First-principles data

strontium bismuth oxide (SrBi2O4) (C2/m), point defect Na_Sr, 1 in 4 | r²SCAN+D3(BJ) | substitution energy 5.25 eV